With RPBE//r2SCAN+rVV10, we obtain for the reaction SiH2Cl* → SiHCl* + H* (decomposition of an adsorbed fragment; the group's H moves to a surface Si atom that is two bonds from its site) at the two atoms of one dimer (Si-SiH2Cl and Si-Cl) on otherwise clean Si(001)-2×1, strained by +1.5% in its plane (2.44 nm² cell) (remark: not checked against measurements; a bare dimer is flat rather than buckled in some state; on this stretched face a flat dimer may be lower; the reference surface relaxed to a lower form) a reaction energy to the product at the most stable site found of -0.78 eV.

Calculations on a free-standing ZrO₂ slab (parent phase: tetragonal P42/nmc, orientation: (101), cation layers: 6) (indexed on a 3.6 × 3.6 × 5.2 Å cell, bare, doped with 1 Ca for Zr and 1 O vacancy per 45 Å² cell, dopants in the second cation layer) with LDA on r2SCAN+rVV10 geometries (remark: not checked against measurements) yield an E_sol per Ca (rocksalt CaO → monoclinic ZrO₂) of -0.580 eV per Ca and a change in E_vac(dopant side) − E_vac(far side) due to doping of -0.80 eV.

Calculations on gaseous Pt(CH3)3Cp (10 Pa in 100 Pa of N2) with unimolecular rate theory on PBE0-D3(BJ) (remark: the same calculation in ωB97M-V missed its lab check on main-group rates; faster routes may be missing) yield a log10 of an upper bound on the total one-step unimolecular decomposition rate in s⁻¹ at 300 °C of -0.5 and a log10 of an upper bound on the total one-step unimolecular decomposition rate in s⁻¹ at 400 °C of 2.4.

Calculations on a defect pair of a substitutional nitrogen dopant and a substitutional sulfur dopant in cubic diamond (C) (charge +2, spin 1/2, about C3v symmetry, nucleus: S with 3 C at 1.68 Å and 1 N at 1.98 Å, part of the defect, 1.98 Å from the atom with the most spin) with PBEsol on HSE06 geometries (remark: the isotropic part lacks core polarization) yield an A_iso(³³S) of 208 MHz and a b(³³S) [A∥ = a + 2b] of 41.1 MHz.